Simulation summary

Within transition-state theory on HSE06-D3(BJ)//r2SCAN+rVV10, HfCl4 adsorbed on a full inhibitor layer of 1,2,4-triazole (bound by triazole + OH* → C2H2N3* + H2O; 3.4 per nm²), less one molecule per cell, on a-SiO2 (4.1 OH/nm²) (simulation cell cross-section 1.45 nm²) (remark: not checked against measurements; one patch of a glass that a learned potential made; the slab has a lower form; with estimated vibrations) is found to have an Arrhenius activation energy E_a,des for desorption of the intact molecule, T = 250 °C of 1.69 eV, a log10(k_des/s⁻¹) for molecular desorption at 150 °C of -1.5, a log10(k_des/s⁻¹) for molecular desorption at 250 °C of 2.4 and a log10(k_des/s⁻¹) for molecular desorption at 350 °C of 5.0.

Dicarbonyl(cyclopentadienyl)(ethyl)ruthenium adsorbed on a full inhibitor layer of acetylacetone (enol) (bound by Hacac + NH2* → C5H7O2* + NH3; 3.4 per nm²) on a-Si3N4 with 4.3 NH2/nm² and 4.3 NH/nm² (simulation cell cross-section 1.16 nm²) was studied in transition-state theory on optB88-vdW//r2SCAN+rVV10 (remark: not checked against measurements; one patch of a glass that a learned potential made; the slab has a lower form; with estimated vibrations), where its Arrhenius activation energy E_a,des for desorption of the intact molecule, T = 250 °C equals 0.72 eV, its log10(k_des/s⁻¹) for molecular desorption at 150 °C equals 9.4, its log10(k_des/s⁻¹) for molecular desorption at 250 °C equals 11.0 and its log10(k_des/s⁻¹) for molecular desorption at 350 °C equals 12.1.